Computed values

| crystal | symmetry | case | functional | result |
|---|---|---|---|---|
| CoRuMoTi$_3$ | No. 99 | - | HSE06 | density of states within about 0.4 eV of the Fermi level 0.506 states/eV per atom |
| YSi$_3$ | No. 139 | - | optB88-vdW | density of states within about 0.4 eV of the Fermi level 0.360 states/eV per atom |
| ordered ScP$_{0.25}$As$_{0.25}$Sb$_{0.5}$ | No. 10 | $\mathrm{As_{P}}^{×}$, 32-atom cell | HSE06 | density of states within about 0.4 eV of the Fermi level 0.136 states/eV per atom |
| PuZnGa | Imma | - | PBEsol | density of states within about 0.4 eV of the Fermi level 1.601 states/eV per atom; spin polarisation near the Fermi level 71.75 %; largest spin moment on one atom 5.162 μB; energy of mixing from PuZn2 and PuGa2 in the Fd-3m structure -32.58 meV/atom |